crystal, symmetry, system, method, remark, result
"amorphous multicomponent oxide with In, Ga and Zn cations in a mole ratio of 2:1:3", -, O atom (of those within 4 Å) whose 1s level changes most at an O vacancy (charge 0), r²SCAN ΔSCF, not checked against measurements; a learned potential made the glass; some sites may ionize in a larger cell; some sites include a lasting rearrangement of the glass, "site-averaged O 1s CLS in 1 In + 1 Ga + 2 Zn coordination (5 sites, site BE minus mean O BE in the defect-free film) 0.32 eV"
(001)Si/Al2O3 structure, -, O atom (bonded to 2 Si at 1.65 Å with an angle of 149°; 3.5 Å from the defect's centre; 0.2 Å into the Si from the interface) at an O vacancy (charge 0; 2.8 Å into the amorphous Al2O3 from the interface) in a stack, HSE06 ΔSCF, atoms' shifts narrowly missed their lab check; one small model of the interface, O 1s BE shift vs. the same atom without the defect -0.08 eV
W(001)/orthorhombic Hf0.5Zr0.5O2/W(001) stack with 6.0 extra O atoms per nm², -, "O atom (bonded to 1 Zr at 2.12 Å, 2 W at 2.15 to 2.17 Å and 1 La at 2.53 Å; bonded to the added La; 1.5 Å outside the electrode's outer plane that the polarization points towards) at La on Zr's site (2.7 Å into the orthorhombic Hf0.5Zr0.5O2 from the electrode's outer plane that the polarization points towards) in a stack", LAK ΔSCF on r²SCAN geometries, "atoms' shifts narrowly missed their lab check; one small model of the interface; the stack has a lower, rebuilt form; includes a wider rearrangement of the stack; the shift's zero is unsure by a few tenths of an eV", O 1s core-level binding-energy shift relative to the mean line 3 to 5.5 Å from the metal in the defect-free orthorhombic Hf0.5Zr0.5O2 -0.06 eV
amorphous Al2O3 film on a monolayer of MoS2, -, O atom (bonded to 2 Al at 1.71 to 1.72 Å with an angle of 116°; 0.0 Å from the defect's centre; 1.1 Å into the amorphous Al2O3 from the interface) at an O dangling bond (backed by two Al) (charge -1; 1.1 Å into the amorphous Al2O3 from the interface) in a stack, PBEsol ΔSCF on HSE06+D3(BJ) geometries, atoms' shifts narrowly missed their lab check; one small model of the interface; includes a wider rearrangement of the stack; not converged with the cell's size, "O 1s BE shift vs. the same atom without the defect -2.68 eV; O 1s binding-energy shift excluding final-state screening, vs. the same atom with no defect -2.14 eV"
"hydroxyl-terminated monoclinic HfO2 (-111) (terminal OH: 2.3 nm⁻², bridging OH: 2.3 nm⁻², H2O: 2.3 nm⁻²)", -, "O atom (in C4H10AlO; bonded to C and Al, and to Hf of the surface) of the adsorbed product of the step O-H* + AlMe2(OiPr) → O-AlMe(OiPr)* + CH4, adsorption density 0.76 nm⁻²", r²SCAN ΔSCF on r²SCAN+rVV10 geometries, not checked against measurements; the product may have lower forms, ΔBE(O 1s) vs. O bonded to C and Al in AlMe2(OiPr)(g) -0.26 eV; initial-state part of the O 1s shift (relative to O bonded to C and Al in gaseous AlMe2(OiPr)) 0.97 eV; final-state (screening) part of the O 1s shift (relative to O bonded to C and Al in gaseous AlMe2(OiPr)) -1.23 eV
all-amorphous HfO2-on-In2O3 stack, -, "O atom (bonded to 1 Al at 1.84 Å, 1 In at 2.11 Å and 1 Hf at 2.14 Å; bonded to the added Al; 1.4 Å into the amorphous In2O3 from the interface) at Al on In's site with added H (charge +1; 3.5 Å into the amorphous In2O3 from the interface) in a stack", HSE06 ΔSCF, atoms' shifts narrowly missed their lab check; one small model of the interface; includes a wider rearrangement of the stack, core-level shift (CLS) of O 1s from its mean binding energy inside the pristine (defect-free) amorphous In2O3 0.49 eV
all-amorphous HfO2-on-Al2O3 stack, -, O atom (bonded to 3 Al at 1.75 to 1.93 Å; 1.2 Å from the defect's centre; 3.1 Å into the amorphous Al2O3 from the interface) at an O vacancy (charge +2; 3.1 Å into the amorphous Al2O3 from the interface) in a stack, PBEsol ΔSCF on HSE06 geometries, atoms' shifts narrowly missed their lab check; one small model of the interface; atoms move off their sites; the defect has rebonded away from its first site, "core-level shift (CLS) of O 1s from its mean binding energy inside the pristine (defect-free) amorphous Al2O3 1.04 eV; initial-state (IS) core-level shift ΔE_IS of O 1s, with the mean binding energy inside the defect-free amorphous Al2O3 taken as zero 1.01 eV; final-state contribution to the O 1s core-level shift relative to the mean line inside defect-free amorphous Al2O3 0.03 eV"
hexagonal lanthana, -, "(Hf_La–Sr_La) defect complex, charge 0, on the O site with 4 La at 2.37 to 2.45 Å, atom: O with 1 Hf at 2.14 Å, 3 La at 2.58 to 2.81 Å and 1 Sr at 2.91 Å, 2.1 Å from the defect", r²SCAN ΔSCF, such values missed their lab check, O 1s XPS chemical shift vs. the equivalent site in the defect-free crystal 0.42 eV; ΔE_B(O 1s) relative to the perfect-crystal O site average 0.16 eV; initial-state O 1s binding-energy shift with respect to the corresponding site in the pristine crystal 0.22 eV; core-hole screening component of the oxygen 1s XPS chemical shift vs. the same crystallographic site in the defect-free crystal 0.20 eV
amorphous HfO2 film on a monolayer of WS2, -, O atom (bonded to 2 Hf at 1.91 to 1.97 Å with an angle of 122°; 2.3 Å from the defect's centre; 1.2 Å into the amorphous HfO2 from the interface) at an O vacancy (charge +2; 3.2 Å into the amorphous HfO2 from the interface) in a stack, PBEsol ΔSCF on HSE06+D3(BJ) geometries, atoms' shifts narrowly missed their lab check; one small model of the interface, "core-level shift (CLS) of O 1s from its mean binding energy inside the pristine (defect-free) amorphous HfO2 -0.06 eV; initial-state (IS) core-level shift ΔE_IS of O 1s, with the mean binding energy inside the defect-free amorphous HfO2 taken as zero 0.14 eV; final-state contribution to the O 1s core-level shift relative to the mean line inside defect-free amorphous HfO2 -0.20 eV"
SiO2-covered 4H-SiC(1-100), -, O atom (bonded to 1 H at 0.96 Å and 1 Si at 1.64 Å with an angle of 114°; bonded to the added H; 1.7 Å into the amorphous SiO2 from the interface) at interstitial H (charge 0; spin moment 1 μB; 1.8 Å into the amorphous SiO2 from the interface) in a stack, r²SCAN ΔSCF on HSE06 geometries, "atoms' shifts narrowly missed their lab check; one small model of the interface; the mean of any spin-split line; its carriers may lie in a trap of the stack's own; the H stays a proton, with its electrons on the stack's own atoms", core-level shift (CLS) of O 1s from its mean binding energy inside the pristine (defect-free) amorphous SiO2 -0.40 eV
SiO2/GaN(1-100) stack, -, "O atom (bonded to 1 H at 0.97 Å, 1 Si at 1.67 Å and 1 Ga at 2.05 Å; bonded to the added H; 1.0 Å into the amorphous SiO2 from the interface) at an N vacancy with added 2 H (charge +3; 0.3 Å into the amorphous SiO2 from the interface) in a stack", HSE06 ΔSCF, atoms' shifts narrowly missed their lab check; one small model of the interface; atoms move off their sites; the passivant doesn't stay bonded at the defect; a lower structure may be missing, core-level shift (CLS) of O 1s from its mean binding energy inside the pristine (defect-free) amorphous SiO2 3.34 eV
InGaZnO4 (amorphous), -, "O atom (neighbours Ga at 1.84 Å (which has 4 O), In at 2.12 Å (5 O), In at 2.16 Å (5 O); 3.27 Å from the defect) at an O vacancy with one H 3.4 Å away (charge -1; as H on metal; the missing O was bonded to 3 In and 1 Ga; the metals nearest to the vacant site are Ga at 1.5 Å, Zn at 1.9 Å, Ga at 2.2 Å, Zn at 3.2 Å and Ga at 3.3 Å)", r²SCAN ΔSCF, "not checked against measurements; a learned potential made the glass; metals trap two of the electrons, and in HSE06 such forms are almost never as stable as charge +1; without the cell's charged background, about 0.2 eV higher per unit of positive charge", O 1s binding energy relative to the average for oxygen in the defect-free film -0.08 eV
amorphous In-Zn oxide (In:Zn = 1:2), -, "O atom (neighbours Zn at 1.94 Å (which has 4 O), Zn at 1.96 Å (3 O), In at 2.26 Å (5 O), In at 2.32 Å (6 O); 2.61 Å from the defect) at an O vacancy holding one H (charge +1; as H on metal; the missing O was bonded to 4 Zn; nearest metals Zn at 1.9 Å, Zn at 1.9 Å, Zn at 2.0 Å, Zn at 2.5 Å and Zn at 3.5 Å)", LAK ΔSCF on r²SCAN geometries, "not checked against measurements; a learned potential made the glass; without the cell's charged background, about 0.2 eV higher per unit of positive charge", O 1s binding energy relative to the average for oxygen in the defect-free film 0.18 eV
ZnO (zinc oxide), -, "(Cu_Zn–Li_i) defect complex, charge 0, atom: O with 1 Cu at 1.85 Å, 3 Zn at 1.99 to 2.02 Å and 1 Li at 2.17 Å, 1.8 Å from the defect", PBEsol ΔSCF on r²SCAN geometries, such values missed their lab check, O 1s core-level shift relative to the perfect crystal 0.30 eV
a-GaZnO (Ga:Zn = 1:1), -, "O atom (neighbours Ga at 1.83 Å (which has 4 O), Zn at 1.96 Å (4 O), Zn at 2.10 Å (5 O), Zn at 2.19 Å (3 O); 2.8 Å from the defect) at interstitial H (charge -1; as H on metal; nearest metals Zn at 1.6 Å, Zn at 1.6 Å, Ga at 2.7 Å, Ga at 3.0 Å and Ga at 3.4 Å)", r²SCAN ΔSCF, "not checked against measurements; a learned potential made the glass; usually not the lowest form at this charge; includes a lasting rearrangement of the glass; without the cell's charged background, about 0.2 eV higher per unit of positive charge", O 1s binding energy relative to the average for oxygen in the defect-free film 0.20 eV
amorphous In-Ga oxide (In:Ga = 1:1), -, O atom (of those within 4 Å) whose 1s level changes most at an O vacancy holding one H (charge +1), HSE06 ΔSCF on r²SCAN geometries, "not checked against measurements; a learned potential made the glass; without the cell's charged background, about 0.2 eV higher per unit of positive charge; some sites aren't minima in HSE06; some sites include a lasting rearrangement of the glass", "O 1s core-level shift (CLS) from the mean O 1s binding energy of the defect-free film, averaged over the 3 sites with 3 In and 1 Ga nearest neighbours 0.46 eV; avg. ΔBE(O 1s) (4 sites bonded to 4 In, vs. mean O BE of the defect-free film) 0.03 eV; O 1s core-level shift (CLS) from the mean O 1s binding energy of the defect-free film, averaged over the 3 sites with 1 In and 2 Ga nearest neighbours 0.05 eV"
all-amorphous ZrO2-on-Al2O3 stack, -, O atom (bonded to 3 Zr at 2.06 to 2.11 Å; 3.5 Å from the defect's centre; 4.9 Å into the amorphous ZrO2 from the interface) at interstitial H (charge +1; 5.1 Å into the amorphous ZrO2 from the interface) in a stack, r²SCAN ΔSCF on HSE06 geometries, atoms' shifts narrowly missed their lab check; one small model of the interface; includes a wider rearrangement of the stack, O 1s BE shift vs. the same atom without the defect 0.04 eV
a-InZnO (In:Zn = 1:5), -, "O atom (neighbours Zn at 1.90 Å (which has 4 O), Zn at 1.93 Å (4 O), Zn at 1.97 Å (3 O), In at 2.22 Å (6 O); 3.11 Å from the defect) at interstitial H (charge -1; as H on metal; nearest metals Zn at 1.6 Å, In at 1.9 Å, Zn at 2.2 Å, Zn at 3.1 Å and In at 3.2 Å)", HSE06 ΔSCF on r²SCAN geometries, "not checked against measurements; a learned potential made the glass; usually not the lowest form at this charge; includes a lasting rearrangement of the glass; without the cell's charged background, about 0.2 eV higher per unit of positive charge", O 1s binding energy relative to the average for oxygen in the defect-free film 0.22 eV
a-InZnO (In:Zn = 5:1), -, "O atom (of a hydroxyl; neighbours Zn at 2.04 Å (which has 4 O), In at 2.25 Å (6 O), In at 2.37 Å (6 O); H at 0.969 Å; 0.97 Å from the defect) at interstitial H (charge +1; as a hydroxyl; nearest metals Zn at 2.3 Å, Zn at 2.3 Å, In at 2.5 Å, In at 2.6 Å and In at 2.7 Å)", LAK ΔSCF on r²SCAN geometries, "a learned potential made the glass; without the cell's charged background, about 0.2 eV higher per unit of positive charge", O 1s binding energy relative to the average for oxygen in the defect-free film 1.88 eV
monoclinic ZrO2, P21/c, "La on Zr's site next to Ti on Zr's site, charge -1, atom: O with 3 Zr at 2.04 to 2.13 Å, 2.8 Å from the defect", HSE06 ΔSCF on r²SCAN geometries, such values missed their lab check, O 1s XPS chemical shift vs. the equivalent site in the defect-free crystal -0.87 eV; ΔE_B(O 1s) relative to the perfect-crystal O site average -0.62 eV
clean amorphous Al2O3 surface, -, "O atom (bonded to H and C, and to Al of the surface) of intact adsorbed EtOH, adsorption density 0.90 nm⁻²", HSE06 ΔSCF on r²SCAN+rVV10 geometries, "not checked against measurements; one small patch, and a learned potential made the glass; at best metastable, as a reacted form is lower", ΔE_B(O 1s) relative to O bonded to H and C in gas-phase EtOH 1.78 eV
m-HfO2(010) clad between Pt(111) electrode layers, -, O atom (bonded to 1 Si at 1.68 Å and 2 Hf at 2.06 to 2.17 Å; bonded to the added Si; 3.9 Å into the monoclinic HfO2(010) from the electrode's outer plane) at Si on Hf's site (3.2 Å into the monoclinic HfO2(010) from the electrode's outer plane) in a stack, PBEsol ΔSCF on r²SCAN geometries, atoms' shifts narrowly missed their lab check; one small model of the interface; atoms move off their sites, "O 1s BE shift vs. the same atom without the defect 0.95 eV; O 1s binding-energy shift excluding final-state screening, vs. the same atom with no defect 0.54 eV; screening part of the defect-induced O 1s core-level shift (same atom, with vs. without the defect) 0.41 eV"
hydroxyl-terminated bixbyite In2O3(111) with 3.4 bridging OH groups per square nanometer, -, "O atom (bonded to C, and to In of the surface) of intact adsorbed HCOOH, adsorption density 0.56 nm⁻²", PBEsol ΔSCF on r²SCAN+rVV10 geometries, "not checked against measurements; at best metastable, as a reacted form is lower", O 1s XPS chemical shift referenced to the O atom bonded to C in the free HCOOH molecule -3.73 eV
orthorhombic-phase (100) Hf0.5Zr0.5O2 on top of a-SiO2, -, "O atom (bonded to 1 Si at 1.70 Å, 1 Hf at 2.11 Å and 1 Zr at 2.24 Å; 2.4 Å from the defect's centre; 0.4 Å into the orthorhombic Hf0.5Zr0.5O2 from the interface) at an O vacancy with 2 La in place of Zr and Hf beside it (charge 0; 0.8 Å into the orthorhombic Hf0.5Zr0.5O2 from the interface) in a stack", r²SCAN ΔSCF on HSE06 geometries, atoms' shifts narrowly missed their lab check; one small model of the interface; the alloy is an ordered stand-in, O 1s BE shift vs. the same atom without the defect 0.40 eV
a-InGaO (In:Ga = 1:5), -, "O atom (neighbours Ga at 1.82 Å (which has 4 O), Ga at 1.83 Å (4 O), Ga at 2.08 Å (3 O); 3.13 Å from the defect) at an O vacancy holding one H (charge -1; as H on metal; the missing O was bonded to 4 Ga; nearest metals Ga at 1.4 Å, Ga at 1.8 Å, Ga at 2.3 Å, Ga at 2.5 Å and Ga at 3.3 Å)", HSE06 ΔSCF on r²SCAN geometries, "not checked against measurements; a learned potential made the glass; it may ionize in a larger cell; metals trap two of the electrons, and in HSE06 such forms are almost never as stable as charge +1; without the cell's charged background, about 0.2 eV higher per unit of positive charge", O 1s binding energy relative to the average for oxygen in the defect-free film -0.19 eV
all-amorphous SiO2-on-InGaZnO4 stack, -, "O atom (bonded to 1 Ga at 1.92 Å, 2 Zn at 2.09 to 2.12 Å and 1 In at 2.17 Å; 2.8 Å from the defect's centre; 4.4 Å into the amorphous InGaZnO4 from the interface) at an O vacancy (charge 0; 2.2 Å into the amorphous InGaZnO4 from the interface) in a stack", r²SCAN ΔSCF on HSE06 geometries, atoms' shifts narrowly missed their lab check; one small model of the interface, core-level shift (CLS) of O 1s from its mean binding energy inside the pristine (defect-free) amorphous InGaZnO4 0.30 eV
bixbyite yttria, -, "(Al_Y–Zr_Y) defect complex, charge +1, on the Y site with 6 O at 2.28 Å and the Y site with 6 O at 2.25 to 2.33 Å, atom: O with 1 Zr at 2.05 Å and 2 Y at 2.22 to 2.26 Å, 2.1 Å from the defect", r²SCAN ΔSCF, such values missed their lab check, "O 1s core-level shift relative to the perfect crystal 0.07 eV; initial-state component of the oxygen 1s XPS chemical shift, referenced to the defect-free host 0.17 eV; screening contribution to the O 1s binding-energy shift with respect to the pristine crystal -0.10 eV"
"amorphous multicomponent oxide with In, Ga and Zn cations in a mole ratio of 10:1:1", -, "random atom, without defects", r²SCAN ΔSCF, not checked against measurements; a learned potential made the glass, "avg. ΔBE(O 1s) (14 sites bonded to 3 In, vs. mean O BE of the defect-free film) -0.32 eV; O 1s core-level shift (CLS) from the mean O 1s binding energy of the defect-free film, averaged over the 7 sites with 3 In and 1 Ga nearest neighbours 0.22 eV; O 1s core-level shift (CLS) from the mean O 1s binding energy of the defect-free film, averaged over the 6 sites with 3 In and 1 Zn nearest neighbours 0.22 eV; avg. ΔBE(O 1s) (19 sites bonded to 4 In, vs. mean O BE of the defect-free film) 0.09 eV; avg. ΔBE(Zn 2p) (14 sites, vs. mean Zn BE of the defect-free film) -0.05 eV; minimum ΔE_B(Zn 2p) over 14 sites, referenced to the mean for Zn in the defect-free film -0.55 eV"
a-GaZnO (Ga:Zn = 2:1), -, "O atom (neighbours Ga at 1.81 Å (which has 4 O), Ga at 1.91 Å (5 O), Zn at 1.93 Å (4 O); 3.1 Å from the defect) at interstitial H (charge -1; as H on metal; nearest metals Ga at 1.6 Å, Zn at 1.8 Å, Zn at 3.0 Å, Ga at 3.4 Å and Ga at 3.4 Å)", HSE06 ΔSCF on r²SCAN geometries, "not checked against measurements; a learned potential made the glass; usually not the lowest form at this charge; without the cell's charged background, about 0.2 eV higher per unit of positive charge", O 1s binding energy relative to the average for oxygen in the defect-free film -0.40 eV
amorphous Ga-Zn oxide (Ga:Zn = 1:5), -, hydroxyl's O at interstitial H (charge -1; with two electrons trapped on metals), LAK ΔSCF on r²SCAN geometries, "a learned potential made the glass; without the cell's charged background, about 0.2 eV higher per unit of positive charge; some sites may ionize in a larger cell; most sites include a lasting rearrangement of the glass; most sites are probably less stable than at charge +1", "avg. ΔBE(O 1s) (30 sites, vs. mean O BE of the defect-free film) 1.22 eV; minimum ΔE_B(O 1s) over 30 sites, referenced to the mean for O in the defect-free film 0.53 eV; O 1s core-level binding energy shift relative to the O average in the defect-free film (maximum over 30 sites) 2.09 eV; O 1s core-level shift (CLS) from the mean O 1s binding energy of the defect-free film, averaged over the 5 sites with 1 Ga and 1 Zn nearest neighbours 1.21 eV; O 1s core-level shift (CLS) from the mean O 1s binding energy of the defect-free film, averaged over the 3 sites with 1 Ga and 2 Zn nearest neighbours 1.56 eV; avg. ΔBE(O 1s) (20 sites bonded to 3 Zn, vs. mean O BE of the defect-free film) 1.23 eV"
amorphous SiO2 capacitor with TaN(001) electrodes and 4.0 excess O atoms per nm², -, O atom (bonded to 1 Si at 1.66 Å and 1 Ta at 1.92 Å with an angle of 141°; 2.7 Å from the defect's centre; 2.2 Å into the amorphous SiO2 from the electrode's outer plane) at interstitial N (2.0 Å into the amorphous SiO2 from the electrode's outer plane) in a stack, LAK ΔSCF on r²SCAN geometries, atoms' shifts narrowly missed their lab check; one small model of the interface; atoms move off their sites; the shift's zero is unsure by a few tenths of an eV, O 1s core-level shift relative to the mean binding energy 3 to 5.5 Å from the metal in defect-free amorphous SiO2 -1.97 eV
"amorphous multicomponent oxide with In, Ga and Zn cations in a mole ratio of 5:1:6", -, "O atom (of a hydroxyl; neighbours Zn at 2.02 Å (which has 4 O), Zn at 2.04 Å (5 O), In at 2.42 Å (5 O); H at 0.981 Å; 0.98 Å from the defect) at interstitial H (charge -1; as a hydroxyl; nearest metals Zn at 2.3 Å, Zn at 2.6 Å, In at 2.7 Å, In at 2.9 Å and In at 2.9 Å)", HSE06 ΔSCF on r²SCAN geometries, "a learned potential made the glass; it may ionize in a larger cell; metals trap two of the electrons, and in HSE06 such forms are almost never as stable as charge +1; includes a lasting rearrangement of the glass; without the cell's charged background, about 0.2 eV higher per unit of positive charge", O 1s binding energy relative to the average for oxygen in the defect-free film 1.01 eV